Calculations on NbV₂Ga in P4/mmm with r2SCAN yield a Nb 4d partial density of states at the Fermi level per eV per Nb atom of 0.49, a V 3d partial density of states at the Fermi level per eV per V atom of 0.62, a Ga 4s partial density of states at the Fermi level per eV per Ga atom of 0.021 and a Ga 4p partial density of states at the Fermi level per eV per Ga atom of 0.15. With r2SCAN, we obtain for CaYS2 in P4/mmm a Ca-site Vzz of 0.22 ×10²¹ V/m², a Ca-site field-gradient asymmetry parameter of 0.00, an absolute value of the nuclear quadrupole coupling constant of calcium of 0.218 MHz, a highest pure quadrupole resonance frequency of calcium of 0.047 MHz, an Y-site Vzz of 0.10 ×10²¹ V/m² and an Y-site field-gradient asymmetry parameter of 0.00.